Computed values

Q: What does RPBE give for K2CuBiBr6 (space group #225) (at 2 GPa)?
A: The wavenumber of the lowest-lying optical phonon at the Brillouin zone centre (negative if imaginary) is -47.07 cm⁻¹.

Q: What does PET-OMAD-S (machine-learned potential) give for SnSi5 (space group #164) (on the lattice of GeSi5)?
A: The wavenumber of the lowest-lying optical phonon at the Brillouin zone centre (negative if imaginary) is 29.61 cm⁻¹.

Q: What does PET-MAD-S 1.6 (machine-learned potential) give for CuAu-I ordered InGaAs2 (space group #115) (at 4.5 GPa)?
A: The wavenumber of the lowest-lying optical phonon at the Brillouin zone centre (negative if imaginary) is 58.51 cm⁻¹.

Task: estimate the DFT (PBEsol) result for an ultrathin sheet of FeBr2 (+1% biaxial strain in its plane).
Answer: wavenumber of the lowest-lying optical phonon at the Brillouin zone centre (negative if imaginary) 91.97 cm⁻¹